According to HSE06 ΔSCF on r²SCAN+rVV10 geometries, a surface Ti atom (bonded to 5 O, and to F of the adsorbate; 0.8 Å below the adsorbate-free surface's top heavy atom) beside intact adsorbed CHF3 on bare anatase TiO2(101) (coverage 0.86 per nm²) (remark: its lab check passed, but had no case like this; its calibration, in a metal, may not carry over; less sure for a transition metal in a compound) has a core-level Ti 2p3/2 binding energy (from the vacuum level of the adsorbate-free surface, calibrated to one measured line) of 463.61 eV.
At the PBEsol ΔSCF on r²SCAN+rVV10 geometries level, a surface Ti atom (bonded to 5 N, and to F of the adsorbate; 0.1 Å below the adsorbate-free surface's top heavy atom) beside intact adsorbed CF3 on clean TiN(100) surface (θ = 0.86 nm⁻²) (remark: its lab check passed, but had no case like this; its calibration, in a metal, may not carry over) shows a core-level Ti 2p3/2 binding energy (from the Fermi level, calibrated to one measured line) of 454.97 eV.
At the r²SCAN ΔSCF on r²SCAN+rVV10 geometries level, a surface Ti atom (bonded to 8 Si, and to F of the adsorbate; 0.2 Å above the adsorbate-free surface's top heavy atom) beside reacted CF (split into C (on Si and Ti) and F (on Ti)) on pristine C54 TiSi₂(001) (θ = 0.64 nm⁻²) (remark: its lab check passed, but had no case like this; the thin slab distorts; the surface is metastable, as it has a lower form; its calibration, in a metal, may not carry over; other products may be lower) shows a core-level Ti 2p3/2 binding energy (from the Fermi level, calibrated to one measured line) of 454.49 eV.